Calculated properties

compound	case	method	remark	log10 k at 100 °C (high-pressure limit, k in cm³ molecule⁻¹ s⁻¹)	log10 k at 200 °C (high-pressure limit, k in cm³ molecule⁻¹ s⁻¹)	log10 k at 300 °C (high-pressure limit, k in cm³ molecule⁻¹ s⁻¹)	log10 k at 400 °C (high-pressure limit, k in cm³ molecule⁻¹ s⁻¹)
gas-phase ligand exchange WH2Cp2 + Al(CH3)3 → WH(CH3)Cp2 + AlH(CH3)2	-	transition-state theory with Eckart tunneling on PW6B95-D3(BJ)//ωB97X-D3(BJ)	not checked against measurements	-35.2	-31.1	-28.3	-26.4
gas-phase reaction CH3CH2OH + SiH(NH2)3 → H2 + Si(NH2)3(OCH2CH3)	second reactant: a molecular model of a hydride on nitride; surface modeled: silicon nitride	transition-state theory with Eckart tunneling on PW6B95-D3(BJ)//ωB97X-D3(BJ)	not checked against measurements	-29.9	-26.8	-24.8	-23.4